Calculated properties

* trigonal Cs1 F6 Hf1 Li1 in P-31c, no. 163: r²SCAN shifted to the HSE06 gap direct absorption edge (α = 1 μm⁻¹) 9.44 eV, theoretical energy difference ΔE (absorption onset minus band gap) 0.33 eV, direct absorption edge (α = 10 μm⁻¹) 9.84 eV, direct-transition absorption coefficient α(589 nm) 0.00 per μm, theoretical maximum power conversion efficiency of a 0.5 μm thick solar cell from direct absorption 0.0 %
* tetragonal As1 Cl5 Tl2 in I4mm, no. 107: r²SCAN+rVV10 shifted to the HSE06 gap direct absorption edge (α = 1 μm⁻¹) 4.10 eV, theoretical energy difference ΔE (absorption onset minus band gap) 0.15 eV, direct absorption edge (α = 10 μm⁻¹) 4.23 eV, direct-transition absorption coefficient α(589 nm) 0.00 per μm, theoretical maximum power conversion efficiency of a 0.5 μm thick solar cell from direct absorption 0.0 %
* orthorhombic Ge2 K1 N3 in Cmc2₁, no. 36: r²SCAN shifted to the HSE06 gap direct absorption edge (α = 1 μm⁻¹) 3.86 eV, theoretical energy difference ΔE (absorption onset minus band gap) 0.62 eV, direct absorption edge (α = 10 μm⁻¹) 4.83 eV, direct-transition absorption coefficient α(589 nm) 0.00 per μm, theoretical maximum power conversion efficiency of a 0.5 μm thick solar cell from direct absorption 0.5 %
* tetragonal Fr1 Nb1 S4 Tl2 in I-42m, no. 121: r²SCAN+rVV10 shifted to the HSE06 gap direct absorption edge (α = 1 μm⁻¹) 3.29 eV, theoretical energy difference ΔE (absorption onset minus band gap) 0.05 eV, direct absorption edge (α = 10 μm⁻¹) 3.51 eV, direct-transition absorption coefficient α(589 nm) 0.00 per μm, theoretical maximum power conversion efficiency of a 0.5 μm thick solar cell from direct absorption 2.3 %
* triclinic Cd1 Cl6 Na2 Pd1 in P1, no. 1: r²SCAN+rVV10 shifted to the HSE06 gap direct absorption edge (α = 1 μm⁻¹) 2.81 eV, theoretical energy difference ΔE (absorption onset minus band gap) 0.14 eV, direct absorption edge (α = 10 μm⁻¹) 2.88 eV, direct-transition absorption coefficient α(589 nm) 0.00 per μm, theoretical maximum power conversion efficiency of a 0.5 μm thick solar cell from direct absorption 5.5 %
* alpha-LaSc₃(BO₃)₄: r²SCAN shifted to the HSE06 gap direct absorption edge (α = 1 μm⁻¹) 6.65 eV, theoretical energy difference ΔE (absorption onset minus band gap) 0.21 eV, direct absorption edge (α = 10 μm⁻¹) 6.88 eV, direct-transition absorption coefficient α(589 nm) 0.00 per μm, theoretical maximum power conversion efficiency of a 0.5 μm thick solar cell from direct absorption 0.0 %
* trigonal Hf1 Na2 O8 P2 in P-3, no. 147: r²SCAN shifted to the HSE06 gap direct absorption edge (α = 1 μm⁻¹) 7.02 eV, theoretical energy difference ΔE (absorption onset minus band gap) 0.10 eV, direct absorption edge (α = 10 μm⁻¹) 7.09 eV, direct-transition absorption coefficient α(589 nm) 0.00 per μm, theoretical maximum power conversion efficiency of a 0.5 μm thick solar cell from direct absorption 0.0 %
* YCl2F in Immm: r²SCAN+rVV10 shifted to the HSE06 gap direct absorption edge (α = 1 μm⁻¹) 6.09 eV, theoretical energy difference ΔE (absorption onset minus band gap) 0.40 eV, direct absorption edge (α = 10 μm⁻¹) 6.61 eV, direct-transition absorption coefficient α(589 nm) 0.00 per μm, theoretical maximum power conversion efficiency of a 0.5 μm thick solar cell from direct absorption 0.0 %
* monoclinic Br2 Cl1 Ir1 in C2/m, no. 12: r²SCAN+rVV10 shifted to the HSE06 gap direct absorption edge (α = 1 μm⁻¹) 3.12 eV, theoretical energy difference ΔE (absorption onset minus band gap) 0.18 eV, direct absorption edge (α = 10 μm⁻¹) 3.34 eV, direct-transition absorption coefficient α(589 nm) 0.00 per μm, theoretical maximum power conversion efficiency of a 0.5 μm thick solar cell from direct absorption 3.2 %
* Rb2Zn3S4 in Ibam: r²SCAN shifted to the HSE06 gap direct absorption edge (α = 1 μm⁻¹) 3.87 eV, theoretical energy difference ΔE (absorption onset minus band gap) 0.04 eV, direct absorption edge (α = 10 μm⁻¹) 4.83 eV, direct-transition absorption coefficient α(589 nm) 0.00 per μm, theoretical maximum power conversion efficiency of a 0.5 μm thick solar cell from direct absorption 0.1 %
* triclinic C₇H₁₅N₃O₆ in P1, no. 1: r²SCAN+rVV10 shifted to the HSE06 gap direct absorption edge (α = 1 μm⁻¹) 6.34 eV, theoretical energy difference ΔE (absorption onset minus band gap) 0.03 eV, direct absorption edge (α = 10 μm⁻¹) 6.51 eV, direct-transition absorption coefficient α(589 nm) 0.00 per μm, theoretical maximum power conversion efficiency of a 0.5 μm thick solar cell from direct absorption 0.0 %
* monoclinic As1 O5 Pb1 Sc1 in C2/c, no. 15: r²SCAN shifted to the HSE06 gap direct absorption edge (α = 1 μm⁻¹) 4.85 eV, theoretical energy difference ΔE (absorption onset minus band gap) 0.27 eV, direct absorption edge (α = 10 μm⁻¹) 5.10 eV, direct-transition absorption coefficient α(589 nm) 0.00 per μm, theoretical maximum power conversion efficiency of a 0.5 μm thick solar cell from direct absorption 0.0 %
* monoclinic C₁₂H₁₃ClO in Cc, no. 9: r²SCAN+rVV10 shifted to the HSE06 gap direct absorption edge (α = 1 μm⁻¹) 3.80 eV, theoretical energy difference ΔE (absorption onset minus band gap) 0.00 eV, direct absorption edge (α = 10 μm⁻¹) 3.85 eV, direct-transition absorption coefficient α(589 nm) 0.00 per μm, theoretical maximum power conversion efficiency of a 0.5 μm thick solar cell from direct absorption 0.2 %
* C2H5LiS in P21/c: r²SCAN+rVV10 shifted to the HSE06 gap direct absorption edge (α = 1 μm⁻¹) 4.77 eV, theoretical energy difference ΔE (absorption onset minus band gap) 0.29 eV, direct absorption edge (α = 10 μm⁻¹) 5.54 eV, direct-transition absorption coefficient α(589 nm) 0.00 per μm, theoretical maximum power conversion efficiency of a 0.5 μm thick solar cell from direct absorption 0.0 %
* orthorhombic SrAl₃CmO₇ in Cmm2, no. 35: r²SCAN shifted to the HSE06 gap direct absorption edge (α = 1 μm⁻¹) 5.88 eV, theoretical energy difference ΔE (absorption onset minus band gap) 0.44 eV, direct absorption edge (α = 10 μm⁻¹) 6.98 eV, direct-transition absorption coefficient α(589 nm) 0.00 per μm, theoretical maximum power conversion efficiency of a 0.5 μm thick solar cell from direct absorption 0.0 %
* orthorhombic C₂HN₃PbS in Pbca, no. 61: r²SCAN+rVV10 shifted to the HSE06 gap direct absorption edge (α = 1 μm⁻¹) 3.16 eV, theoretical energy difference ΔE (absorption onset minus band gap) 0.07 eV, direct absorption edge (α = 10 μm⁻¹) 3.95 eV, direct-transition absorption coefficient α(589 nm) 0.00 per μm, theoretical maximum power conversion efficiency of a 0.5 μm thick solar cell from direct absorption 3.1 %
* orthorhombic Br5 K2 Li1 Mn1 in Cmc2₁, no. 36: r²SCAN+U+rVV10 shifted to the HSE06 gap direct absorption edge (α = 1 μm⁻¹) 5.04 eV, theoretical energy difference ΔE (absorption onset minus band gap) 0.07 eV, direct absorption edge (α = 10 μm⁻¹) 5.51 eV, direct-transition absorption coefficient α(589 nm) 0.00 per μm, theoretical maximum power conversion efficiency of a 0.5 μm thick solar cell from direct absorption 0.0 %
* monoclinic C₅H₈IN₃ in P2₁/c, no. 14: r²SCAN+rVV10 shifted to the HSE06 gap direct absorption edge (α = 1 μm⁻¹) 2.81 eV, theoretical energy difference ΔE (absorption onset minus band gap) 0.05 eV, direct absorption edge (α = 10 μm⁻¹) 2.97 eV, direct-transition absorption coefficient α(589 nm) 0.00 per μm, theoretical maximum power conversion efficiency of a 0.5 μm thick solar cell from direct absorption 7.1 %
* rhombohedral F6 Pb1 Ra1 in R-3, no. 148: r²SCAN shifted to the HSE06 gap direct absorption edge (α = 1 μm⁻¹) 5.54 eV, theoretical energy difference ΔE (absorption onset minus band gap) 0.17 eV, direct absorption edge (α = 10 μm⁻¹) 5.99 eV, direct-transition absorption coefficient α(589 nm) 0.00 per μm, theoretical maximum power conversion efficiency of a 0.5 μm thick solar cell from direct absorption 0.0 %
* orthorhombic Au1 Ga1 S2 in Fdd2, no. 43: r²SCAN shifted to the HSE06 gap direct absorption edge (α = 1 μm⁻¹) 3.03 eV, theoretical energy difference ΔE (absorption onset minus band gap) 0.44 eV, direct absorption edge (α = 10 μm⁻¹) 3.52 eV, direct-transition absorption coefficient α(589 nm) 0.00 per μm, theoretical maximum power conversion efficiency of a 0.5 μm thick solar cell from direct absorption 3.5 %
* trigonal Ca4 O9 Ta2 in P-3c1, no. 165: r²SCAN shifted to the HSE06 gap direct absorption edge (α = 1 μm⁻¹) 6.35 eV, theoretical energy difference ΔE (absorption onset minus band gap) 0.07 eV, direct absorption edge (α = 10 μm⁻¹) 6.54 eV, direct-transition absorption coefficient α(589 nm) 0.00 per μm, theoretical maximum power conversion efficiency of a 0.5 μm thick solar cell from direct absorption 0.0 %
* orthorhombic Cl5 Th1 Tl1 in Immm, no. 71: r²SCAN+rVV10 shifted to the HSE06 gap direct absorption edge (α = 1 μm⁻¹) 5.20 eV, theoretical energy difference ΔE (absorption onset minus band gap) 0.51 eV, direct absorption edge (α = 10 μm⁻¹) 5.76 eV, direct-transition absorption coefficient α(589 nm) 0.00 per μm, theoretical maximum power conversion efficiency of a 0.5 μm thick solar cell from direct absorption 0.0 %
* orthorhombic Br2 S2 Tb1 Tm1 in Pmm2, no. 25: r²SCAN+rVV10 shifted to the HSE06 gap (remark: 4f levels left out) direct absorption edge (α = 1 μm⁻¹) 4.26 eV, theoretical energy difference ΔE (absorption onset minus band gap) 0.51 eV, direct absorption edge (α = 10 μm⁻¹) 4.38 eV, direct-transition absorption coefficient α(589 nm) 0.00 per μm, theoretical maximum power conversion efficiency of a 0.5 μm thick solar cell from direct absorption 0.0 %
* monoclinic Ba2 Cu1 I1 O2 in P2₁/m, no. 11: r²SCAN+rVV10 shifted to the HSE06 gap direct absorption edge (α = 1 μm⁻¹) 4.00 eV, theoretical energy difference ΔE (absorption onset minus band gap) 0.10 eV, direct absorption edge (α = 10 μm⁻¹) 4.70 eV, direct-transition absorption coefficient α(589 nm) 0.00 per μm, theoretical maximum power conversion efficiency of a 0.5 μm thick solar cell from direct absorption 0.0 %
* rhombohedral Cl1 Fr2 H1 in R-3m, no. 166: r²SCAN+rVV10 shifted to the HSE06 gap direct absorption edge (α = 1 μm⁻¹) 4.03 eV, theoretical energy difference ΔE (absorption onset minus band gap) 0.31 eV, direct absorption edge (α = 10 μm⁻¹) 4.45 eV, direct-transition absorption coefficient α(589 nm) 0.00 per μm, theoretical maximum power conversion efficiency of a 0.5 μm thick solar cell from direct absorption 0.0 %
* tetragonal F1 I1 K2 in P4/nmm, no. 129: r²SCAN+rVV10 shifted to the HSE06 gap direct absorption edge (α = 1 μm⁻¹) 5.46 eV, theoretical energy difference ΔE (absorption onset minus band gap) 0.03 eV, direct absorption edge (α = 10 μm⁻¹) 5.92 eV, direct-transition absorption coefficient α(589 nm) 0.00 per μm, theoretical maximum power conversion efficiency of a 0.5 μm thick solar cell from direct absorption 0.0 %
* K2Mg(SeO4)2·6H2O in P21/c: r²SCAN shifted to the HSE06 gap direct absorption edge (α = 1 μm⁻¹) 6.80 eV, theoretical energy difference ΔE (absorption onset minus band gap) 0.55 eV, direct absorption edge (α = 10 μm⁻¹) 7.36 eV, direct-transition absorption coefficient α(589 nm) 0.00 per μm, theoretical maximum power conversion efficiency of a 0.5 μm thick solar cell from direct absorption 0.0 %
* monoclinic CH₉Cl₂N₅ in P2₁/c, no. 14: r²SCAN+rVV10 shifted to the HSE06 gap direct absorption edge (α = 1 μm⁻¹) 6.28 eV, theoretical energy difference ΔE (absorption onset minus band gap) 0.01 eV, direct absorption edge (α = 10 μm⁻¹) 6.45 eV, direct-transition absorption coefficient α(589 nm) 0.00 per μm, theoretical maximum power conversion efficiency of a 0.5 μm thick solar cell from direct absorption 0.0 %
* beta-Ga2O3 in C2/m: r²SCAN shifted to the HSE06 gap direct absorption edge (α = 1 μm⁻¹) 4.28 eV, theoretical energy difference ΔE (absorption onset minus band gap) 0.09 eV, direct absorption edge (α = 10 μm⁻¹) 5.39 eV, direct-transition absorption coefficient α(589 nm) 0.00 per μm, theoretical maximum power conversion efficiency of a 0.5 μm thick solar cell from direct absorption 0.0 %
* Pb4LaSb3O13 in R3m: r²SCAN shifted to the HSE06 gap direct absorption edge (α = 1 μm⁻¹) 2.88 eV, theoretical energy difference ΔE (absorption onset minus band gap) 0.33 eV, direct absorption edge (α = 10 μm⁻¹) 3.87 eV, direct-transition absorption coefficient α(589 nm) 0.00 per μm, theoretical maximum power conversion efficiency of a 0.5 μm thick solar cell from direct absorption 5.1 %
* orthorhombic As1 Fe1 O4 in Pmn2₁, no. 31: r²SCAN+U shifted to the HSE06 gap direct absorption edge (α = 1 μm⁻¹) 3.81 eV, theoretical energy difference ΔE (absorption onset minus band gap) 0.12 eV, direct absorption edge (α = 10 μm⁻¹) 4.00 eV, direct-transition absorption coefficient α(589 nm) 0.00 per μm, theoretical maximum power conversion efficiency of a 0.5 μm thick solar cell from direct absorption 0.3 %
* monoclinic As1 Cs1 H2 O3 S1 in Cm, no. 8: r²SCAN shifted to the HSE06 gap direct absorption edge (α = 1 μm⁻¹) 4.98 eV, theoretical energy difference ΔE (absorption onset minus band gap) 0.09 eV, direct absorption edge (α = 10 μm⁻¹) 6.60 eV, direct-transition absorption coefficient α(589 nm) 0.00 per μm, theoretical maximum power conversion efficiency of a 0.5 μm thick solar cell from direct absorption 0.0 %